DFT results

Crystal & Symmetry & System & Theory & Remark & Result \\
\hline
bond scission of adsorbed CH2C(OH)CHCO that gives CH2C(O)CHCO* and H* on platinum (111) & - & - & optB88-vdW//rev-vdW-DF2 & not checked against measurements & energy of reaction with all species adsorbed separately 0.19 eV \\
wurtzite GaN & P63mc & Cd on Ga's site next to Mn on Ga's site, charge -1, spin 2, about Cs symmetry, nucleus: Ga with 4 N at 1.92 to 1.96 Å, 3.2 Å from the atom with the most spin, mean of 2 alike & r²SCAN on HSE06 geometries & - & ⁶⁹Ga quadrupole coupling constant -4.60 MHz; integrated spin magnetization in the atom's Voronoi volume 0.013 electrons \\
F-decorated O vacancy near the interface of amorphous HfO2 on amorphous Al2O3 & - & d_int = 0.1 Å (in a-Al2O3, from interface #1) & HISS & one site in one model; includes a wider rearrangement of the stack; not checked against measurements & binding energy of F relative to a free F atom (positive if bound), Fermi level at the CBM of amorphous HfO2 4.70 eV \\
MFM capacitor at 0 V (ferroelectric: tetragonal P4mm BaTiO3 (001), both electrodes: Al (001)) & - & 17 cation planes thick, ending in BaO, fcc Al strained to fit the film, started as one domain, polarity named as it started & HSE06 band edges on the r²SCAN+rVV10 line-up & this method missed its lab check; the film split into two opposed domains, so its polarization and field are only means; an electrode reconstructed; sensitive to spin; carriers spilled into the film in r2SCAN+rVV10, so barriers and fields reflect a pinned band edge, not the interface; rough, as the potential in the film isn't linear & conduction-band offset from the electrode Fermi level (P away from the interface) 0.01 eV; n-type Schottky barrier with polarisation pointing towards the interface -0.01 eV; hole Schottky barrier height with polarization pointing away from the interface 3.27 eV; φBp at the interface where P points from the film into the electrode 3.29 eV \\
Co(0001) + 10.7 F nm⁻² (terrace) & - & etch step *CoF + *F → CoF2(g) (the Co is an adatom, and takes F from the terrace), 0.84 nm^2 surface supercell & rev-vdW-DF2//r²SCAN+rVV10 & not checked against measurements; no saddle was found; the open-shell product is less sure & effective barrier including desorption, defined as the largest rise from any state to a later state 1.65 eV \\
unpassivated Si(111) surface in the 2×2 adatom–rest-atom structure & - & Si atom (in ClH2Si; bonded to 2 H and Cl, and to Si of the surface) of reacted SiH2Cl2 (split into ClH2Si (on Si) and Cl (on Si)), coverage = 0.65/nm2 & PBEsol ΔSCF on r²SCAN+rVV10 geometries & its lab check passed, but had no case like this; the real surface's full reconstruction is left out; other products may be lower & Si 2p3/2 core-level binding energy (CLBE, from the surface's pre-adsorption vacuum level, aligned to one measured peak) 105.71 eV; Si 2p3/2 binding energy shift relative to the substrate peak 1.49 eV \\
an N dangling bond (backed by two Ga and one Al) with added F near the interface of Si3N4 on the polar faces of Al0.25Ga0.75N & - & 1.1 Å into the Al0.25Ga0.75N from interface 2, the N face, (000-1), of Al0.25Ga0.75N against Si3N4 & HISS & one site in one model; a lower structure may be missing; the passivant doesn't stay bonded at the defect; the defect moves or rebonds away from this site; its depth differs with its charge; the same calculation in HSE06 missed its lab check & (-1/-2) charge transition level above the VBM of Al0.25Ga0.75N 2.60 eV \\
oxygen-deficient antipolar Pbca HfO2 with cation fractions of 12.5% Al and 6.25% Si compensated by vacancies at 3.12% of the oxygen positions & - & relaxed lattice parameters and positions (zero stress), one Hf26Al4Si2O62 SQS, no configurational averaging & PBEsol & not checked against measurements & total energy relative to the ferroelectric orthorhombic phase (Pca21) -16.0 meV per formula unit \\
F on O's site in amorphous In-Ga-Zn oxide (In:Ga:Zn = 5:1:6) & - & at an O site originally bonded to Zn at 1.99 Å, In at 2.05 Å, Zn at 2.12 Å, In at 2.31 Å & r²SCAN & a learned potential made the glass; not checked against measurements; one site in one model & Fermi level, counted upwards from the conduction band minimum, at which the ion takes two electrons and parts into a neutral O vacancy and a distant ion (charge +1) 0.98 eV \\
oxygen vacancy in 3:1:2 amorphous In-Sn-Zn oxide (In:Sn:Zn cation ratio) & - & electron chemical potential at the CBM, ½O2 as the reservoir & HSE06 & a learned potential made the glass; not checked against measurements; some of its traps are shallow in r2SCAN, and may ionise in a larger cell; at some sites another trap is over 1 eV lower & SD of E_form over sites (charge state 0) 0.38 eV \\
HfO2 & Pca21, orthorhombic & N_O–Sc_Hf center, charge +3, spin 1/2, on the O site with 3 Hf at a mean 2.10 Å, about C1 symmetry, nucleus: O with 1 N at 1.35 Å, 1 Sc at 2.27 Å and 2 Hf at 2.30 to 2.43 Å, 1.35 Å from the atom with the most spin & r²SCAN on HSE06 geometries & the electron may be partly the host's own & ¹⁷O quadrupole coupling constant -12.4 MHz; integrated spin magnetization in the atom's Voronoi volume 0.145 electrons \\
clean MgO(100) slab & - & reaction Mg* + 2 iPrOH(g) → Mg vacancy holding 2 H + Mg(OiPr)2(g) at a top Mg atom (originally bonded to 5 O), 1.41 nm^2 surface supercell & RPBE//r²SCAN+rVV10 & r2SCAN+rVV10 missed its lab check on which materials etch & overall reaction energy, normalized per atom removed 2.59 eV \\
ZrSiO4 & I41/amd, tetragonal & F_O–La_Zr center, charge -1, spin 1/2, about Cs symmetry, nucleus: O with 1 Si at 1.60 Å, 1 Zr at 2.19 Å and 1 La at 2.32 Å, 2.19 Å from the atom with the most spin & r²SCAN on HSE06 geometries & this charge is never the stable one & ¹⁷O quadrupole coupling constant -2.72 MHz; integrated spin magnetization in the atom's Voronoi volume 0.008 electrons \\
α-cristobalite SiO2(101) with 4.9 single silanols per nm² & - & reaction O-B(NMe2)2* + H2O → O-B(NMe2)(OH)* + HNMe2 (co-reactant's ligand exchange; following O-H* + B(NMe2)3 → O-B(NMe2)2* + HNMe2; the grafted B is bonded to one O of the surface), 1.63 nm² cell & r²SCAN+rVV10 & - & highest occupied level of the slab relative to the vacuum level before the reaction -5.60 eV; energy of the slab's lowest unoccupied state relative to the vacuum level before reaction -0.97 eV; Δμ⊥ per cell (TS minus unreacted surface, positive toward vacuum) 0.60 e Å \\
adsorbate-free AlSb(110) & - & neutral Mg atom on Al's site, periodic surface cell, 1.61 nm² & rev-vdW-DF2//r²SCAN+rVV10 & r2SCAN+rVV10 missed its lab check & E_seg(6→surface), negative = favourable -0.28 eV; E_seg(6→2), negative = favourable -0.13 eV; ΔE_seg(L6→L3), negative for favourable segregation -0.01 eV; energy change on moving the atom from the sixth to the fourth layer -0.01 eV \\
reaction of NH2OH with SiH2(OH)(GeH3) in water to give SiH2(OH)(ONH2) and GeH4 & - & non-ionized species at 1 mol·L⁻¹ in pure water, solvent not modeled explicitly & ωB97M-V/C-PCM//B3LYP-D4 & checked against only a few measurements & Gibbs free energy of reaction at 25 °C -92.3 kJ/mol \\